Crystal; Space group; Case; Theory; Remark; Result
tantalum; P42/mnm; diffusion of interstitial He, highest TS for [001] diffusion, He–Ta coordination number 5; r2SCAN; rough, from a coarse k-mesh; relaxation volume 5.5 Å3
monoclinic hafnium oxide; P21/c; Li_i–Y_Hf complex, lowest-energy structure taken separately for each charge; r2SCAN; not checked against measurements; "relaxation volume in charge state 0 10.0 Å3; formation energy sensitivity to equibiaxial tensile strain in the (001) plane for the defect with charge 0, ∂E_form/∂ε -180 meV/%; strain derivative of the defect formation energy under uniaxial tension along [100], charge state 0 -83 meV/%"
rock-salt titanium carbide; -; P_Ti center; PBEsol; not checked against measurements; "relaxation volume -2.8 Å3; biaxial strain coefficient of the formation energy, (001) plane, tensile strain positive 73 meV/%; formation energy change per unit tensile strain under [100] uniaxial stress 30 meV/%"
monoclinic zirconia; P21/c; Ta_Zr–N_O complex, lowest-energy structure taken separately for each charge; r2SCAN; not checked against measurements; "relaxation volume in charge state 0 -2.5 Å3; formation energy sensitivity to equibiaxial tensile strain in the (001) plane for the defect with charge 0, ∂E_form/∂ε 71 meV/%; strain derivative of the defect formation energy under uniaxial tension along [100], charge state 0 12 meV/%"
zinc-blende gallium arsenide; F-43m; H_i–Zn_Ga complex, lowest-energy structure taken separately for each charge; HSE06; -; "relaxation volume in charge state 0 10.5 Å3; formation energy sensitivity to equibiaxial tensile strain in the (001) plane for the defect with charge 0, ∂E_form/∂ε -54 meV/%; dE_f/dε for uniaxial stress ∥ [110] (ε > 0 in tension, q = 0, min. over orientations) -33 meV/%; maximum ∂E_form/∂ε over orientations, uniaxial tension along [110] with lateral relaxation, charge state 0 -20 meV/%"
diamond-cubic Ge; Fd-3m; Ga on Ge's site next to interstitial F, in its lowest form at each charge; HSE06; -; "relaxation volume in charge state 0 17.7 Å3; minimum dE_f/dε over defect orientations for biaxial tensile strain in the (001) plane, charge state 0 -105 meV/%; largest (most positive or least negative) strain derivative of the formation energy among defect orientations, (001) biaxial tension, q = 0 -103 meV/%; dE_f/dε for uniaxial stress ∥ [110] (ε > 0 in tension, q = 0, min. over orientations) -84 meV/%; maximum ∂E_form/∂ε over orientations, uniaxial tension along [110] with lateral relaxation, charge state 0 -19 meV/%"
corundum (alumina); -; N_O–Ge_Al complex, lowest-energy structure taken separately for each charge; HSE06; "the pair may not be bound; not checked against measurements"; "relaxation volume at charge -2, Fermi level at the top of the valence band 16.4 Å3; relaxation volume at charge -2, Fermi level at the bottom of the conduction band -0.1 Å3; dE_f/dε_∥ ((001) biaxial strain, tension positive, charge state -2, EF = E_VBM) -685 meV/%; dE_f/dε for uniaxial stress ∥ [100] (ε > 0 in tension, q = -2, EF = E_VBM, min. over orientations) -257 meV/%; maximum strain derivative of the defect formation energy over orientations, uniaxial tension along [100], charge state -2, Fermi level at the VBM -224 meV/%"
HZO; Pc; Sr_Hf–La_Zr complex, alloy with ordered site occupancies, energetically preferred defect structure taken separately for each charge; HSE06; not checked against measurements; relaxation volume in charge state 0 28.4 Å3
zinc-blende boron arsenide; -; P_i center, at the lowest point of the migration energy curve; PBEsol; "a rival form or path lies close; not checked against measurements"; "relaxation volume at charge +1, Fermi level at the top of the valence band 26.2 Å3; relaxation volume at charge +1, Fermi level at the bottom of the conduction band 25.0 Å3"
fluorite calcium fluoride; -; Vac_Ca–Cd_Ca complex, at the lowest point of the migration energy curve; r2SCAN; "a rival form or path lies close; an unsure charge correction; not checked against measurements"; "relaxation volume at charge -2, Fermi level at the top of the valence band 15.7 Å3; relaxation volume at charge -2, Fermi level at the bottom of the conduction band -5.8 Å3"
4H-silicon carbide; -; Be_Si–Al_Si complex, lowest-energy structure taken separately for each charge; DD-r²SCAN; "the spin is unsure; not checked against measurements"; "relaxation volume at charge -1, Fermi level at the top of the valence band 3.6 Å3; relaxation volume at charge -1, Fermi level at the bottom of the conduction band 3.1 Å3; dE_f/dε_∥ ((001) biaxial strain, tension positive, charge state -1, EF = E_VBM) -9 meV/%; dE_f/dε for uniaxial stress ∥ [100] (ε > 0 in tension, q = -1, EF = E_VBM, min. over orientations) -24 meV/%; maximum strain derivative of the defect formation energy over orientations, uniaxial tension along [100], charge state -1, Fermi level at the VBM 38 meV/%"
monoclinic gallium oxide; -; Si_Ga–Mg_Ga complex, lowest-energy structure taken separately for each charge; DD-r²SCAN; not checked against measurements; "relaxation volume at charge +1, Fermi level at the top of the valence band -0.5 Å3; relaxation volume at charge +1, Fermi level at the bottom of the conduction band 6.7 Å3"
α-gallium nitride; -; N_i–Mn_Ga complex, lowest-energy structure taken separately for each charge; DD-r²SCAN; not checked against measurements; "relaxation volume at charge +1, Fermi level at the top of the valence band 10.7 Å3; relaxation volume at charge +1, Fermi level at the bottom of the conduction band 16.7 Å3; dE_f/dε_∥ ((001) biaxial strain, tension positive, charge state +1, EF = E_VBM) -319 meV/%; dE_f/dε for uniaxial stress ∥ [100] (ε > 0 in tension, q = +1, EF = E_VBM, min. over orientations) -141 meV/%; maximum strain derivative of the defect formation energy over orientations, uniaxial tension along [100], charge state +1, Fermi level at the VBM -72 meV/%"
wurtzite beryllium oxide; P63mc; H_i–Li_Be complex, lowest-energy structure taken separately for each charge; HSE06; not checked against measurements; "relaxation volume in charge state 0 6.9 Å3; formation energy sensitivity to equibiaxial tensile strain in the (001) plane for the defect with charge 0, ∂E_form/∂ε -183 meV/%; dE_f/dε for uniaxial stress ∥ [100] (ε > 0 in tension, q = 0, min. over orientations) -73 meV/%; maximum ∂E_form/∂ε over orientations, uniaxial tension along [100] with lateral relaxation, charge state 0 -66 meV/%"
tantalum carbide; Fm-3m; P_i center, kick-out geometry (lowest energy), P in the C site with the ejected C nearby, 1 C neighbours of P, host C moved off lattice positions; r2SCAN; rough, from a coarse k-mesh; relaxation volume 18.5 Å3
tantalum nitride; P-6m2; diffusion of interstitial S, in its stable configuration S displaces N and occupies its site, at the highest-energy transition state for 3D diffusion, S coordinated by 3 Ta and 6 N; r2SCAN; rough, from a coarse k-mesh; relaxation volume 24.7 Å3
wurtzite zinc oxide; -; Li_Zn–Ga_Zn complex, lowest-energy structure taken separately for each charge; HSE06; not checked against measurements; "relaxation volume in charge state 0 -3.8 Å3; formation energy sensitivity to equibiaxial tensile strain in the (001) plane for the defect with charge 0, ∂E_form/∂ε 37 meV/%; dE_f/dε for uniaxial stress ∥ [100] (ε > 0 in tension, q = 0, min. over orientations) 9 meV/%; maximum ∂E_form/∂ε over orientations, uniaxial tension along [100] with lateral relaxation, charge state 0 11 meV/%"
tungsten carbide; P-6m2; diffusion of interstitial S, ground state S on an C site with that C atom ejected, highest saddle for diffusion in the (001) plane, S coordinated by 3 C and 2 W; r2SCAN; rough, from a coarse k-mesh; relaxation volume 14.0 Å3
sphalerite zinc telluride; -; Ge_Zn center, lowest-energy structure taken separately for each charge; r2SCAN; not checked against measurements; "relaxation volume in charge state 0 17.6 Å3; formation energy sensitivity to equibiaxial tensile strain in the (001) plane for the defect with charge 0, ∂E_form/∂ε -50 meV/%; strain derivative of the defect formation energy under uniaxial tension along [110], charge state 0 -25 meV/%"
alpha-quartz silica; -; Sn_Si–B_Si complex, lowest-energy structure taken separately for each charge; r2SCAN; not checked against measurements; relaxation volume in charge state 0 0.3 Å3
hafnon (hafnium silicate); -; N_O–B_Si complex, lowest-energy structure taken separately for each charge; DD-r²SCAN; not checked against measurements; "relaxation volume at charge -1, Fermi level at the top of the valence band -3.9 Å3; relaxation volume at charge -1, Fermi level at the bottom of the conduction band -7.8 Å3"
cassiterite (tin dioxide); -; Hg_Sn center, lowest-energy structure taken separately for each charge; r2SCAN; not checked against measurements; relaxation volume in charge state 0 4.9 Å3
w-aluminum nitride; -; H_i–Hf_Al complex, lowest-energy structure taken separately for each charge; HSE06; not checked against measurements; "relaxation volume at charge -1, Fermi level at the top of the valence band 13.2 Å3; relaxation volume at charge -1, Fermi level at the bottom of the conduction band 6.2 Å3; dE_f/dε_∥ ((001) biaxial strain, tension positive, charge state -1, EF = E_VBM) -319 meV/%; dE_f/dε for uniaxial stress ∥ [100] (ε > 0 in tension, q = -1, EF = E_VBM, min. over orientations) -121 meV/%; maximum strain derivative of the defect formation energy over orientations, uniaxial tension along [100], charge state -1, Fermi level at the VBM -107 meV/%"
alpha-quartz GeO2; P3121; interstitial La, in the lowest form on its migration path; HSE06; "a rival form or path lies close; depends on the cell's size; not checked against measurements"; "relaxation volume at charge +3, Fermi level at the top of the valence band 17.9 Å3; relaxation volume at charge +3, Fermi level at the bottom of the conduction band 44.8 Å3"
hexagonal lanthanum oxide; -; N_O–Hf_La complex, lowest-energy structure taken separately for each charge; HSE06; not checked against measurements; "relaxation volume at charge -1, Fermi level at the top of the valence band -1.1 Å3; relaxation volume at charge -1, Fermi level at the bottom of the conduction band -2.0 Å3"
c-silicon; -; complex formed by the vanadium interstitial and substitutional Au, lowest-energy structure taken separately for each charge; HSE06; the spin is unsure; "relaxation volume at charge +1, Fermi level at the top of the valence band 10.6 Å3; relaxation volume at charge +1, Fermi level at the bottom of the conduction band 7.7 Å3; minimum dE_f/dε over defect orientations for biaxial tensile strain in the (001) plane, q = +1, EF at the VBM -130 meV/%; maximum dE_f/dε over defect orientations for biaxial tensile strain in the (001) plane, q = +1, EF at the VBM 16 meV/%; dE_f/dε for uniaxial stress ∥ [110] (ε > 0 in tension, q = +1, EF = E_VBM, min. over orientations) -61 meV/%; maximum strain derivative of the defect formation energy over orientations, uniaxial tension along [110], charge state +1, Fermi level at the VBM 8 meV/%"
rhombohedral lanthanum aluminate; R-3c; Mg_Al–F_O complex, lowest-energy structure taken separately for each charge; DD-r²SCAN; "rough, as the host's stress is far from linear; not checked against measurements"; "relaxation volume at charge +1, Fermi level at the top of the valence band 7.4 Å3; relaxation volume at charge +1, Fermi level at the bottom of the conduction band 6.0 Å3"
rock-salt TiN; Fm-3m; vanadium (V, which isn't a vacancy) on Ti's site next to a vacancy of Ti, in the lowest form on its migration path; PBEsol; "a rival form or path lies close; not checked against measurements"; relaxation volume -4.8 Å3
anatase (titanium dioxide); -; Ag_i center, at the lowest point of the migration energy curve; r2SCAN; not checked against measurements; "relaxation volume at charge +1, Fermi level at the top of the valence band 9.8 Å3; relaxation volume at charge +1, Fermi level at the bottom of the conduction band 9.2 Å3"
cubic diamond (carbon); -; O_C–B_C complex, lowest-energy structure taken separately for each charge; r2SCAN; -; "relaxation volume in charge state 0 3.9 Å3; minimum dE_f/dε over defect orientations for biaxial tensile strain in the (001) plane, charge state 0 -210 meV/%; largest (most positive or least negative) strain derivative of the formation energy among defect orientations, (001) biaxial tension, q = 0 -166 meV/%; dE_f/dε for uniaxial stress ∥ [110] (ε > 0 in tension, q = 0, min. over orientations) -188 meV/%; maximum ∂E_form/∂ε over orientations, uniaxial tension along [110] with lateral relaxation, charge state 0 -20 meV/%"
zinc-blende ZnS; F-43m; Vac_Zn–Ag_Zn complex, lowest-energy structure taken separately for each charge; DD-r²SCAN; not checked against measurements; "relaxation volume at charge -1, Fermi level at the top of the valence band 1.9 Å3; relaxation volume at charge -1, Fermi level at the bottom of the conduction band -8.0 Å3; minimum dE_f/dε over defect orientations for biaxial tensile strain in the (001) plane, q = -1, EF at the VBM -44 meV/%; maximum dE_f/dε over defect orientations for biaxial tensile strain in the (001) plane, q = -1, EF at the VBM 65 meV/%; dE_f/dε for uniaxial stress ∥ [110] (ε > 0 in tension, q = -1, EF = E_VBM, min. over orientations) -35 meV/%; maximum strain derivative of the defect formation energy over orientations, uniaxial tension along [110], charge state -1, Fermi level at the VBM 78 meV/%"
BN; F-43m; O on N's site next to S on N's site, in its lowest form at each charge; DD-r²SCAN; "the pair may not be bound; not checked against measurements"; "relaxation volume at charge +2, Fermi level at the top of the valence band 10.1 Å3; relaxation volume at charge +2, Fermi level at the bottom of the conduction band 11.3 Å3; minimum dE_f/dε over defect orientations for biaxial tensile strain in the (001) plane, q = +2, EF at the VBM -409 meV/%; maximum dE_f/dε over defect orientations for biaxial tensile strain in the (001) plane, q = +2, EF at the VBM -399 meV/%; dE_f/dε for uniaxial stress ∥ [110] (ε > 0 in tension, q = +2, EF = E_VBM, min. over orientations) -215 meV/%; maximum strain derivative of the defect formation energy over orientations, uniaxial tension along [110], charge state +2, Fermi level at the VBM -188 meV/%"